{"compound": "rutile GeO2", "space_group": "P42/mnm", "system": "vacancy of Ge next to interstitial H, charge -3, Cs symmetry", "method": "r²SCAN", "bond length H-O (at the defect) [Å]": 0.988, "distance H···O (to the nearest acceptor that the defect's H faces) [Å]": 2.074, "net spin moment [μB]": 0}
{"compound": "rutile TiO2", "system": "Ga-H pair (Ga_Ti–H_i), C1-symmetric defect with net charge 0", "method": "PBEsol at r²SCAN's lattice", "remark": "the perfect host has unstable modes in r2SCAN", "bond length H-O (at the defect) [Å]": 0.994, "distance H···O (to the nearest acceptor that the defect's H faces) [Å]": 2.07}
{"compound": "o-HfO2", "space_group": "Pca21", "system": "Sc-H pair (Sc_Hf–H_i), C1-symmetric defect with net charge 0", "method": "RPBE at r²SCAN's lattice", "bond length H-O (at the defect) [Å]": 0.977, "distance H···O (to the nearest acceptor that the defect's H faces) [Å]": 2.034}
{"compound": "hexagonal La2O3", "system": "Ge-H pair (Ge_La–H_i), C1-symmetric defect with net charge +2", "method": "r²SCAN", "bond length H-O (at the defect) [Å]": 0.974, "distance H···O (to the nearest acceptor that the defect's H faces) [Å]": 1.936, "net spin moment [μB]": 0}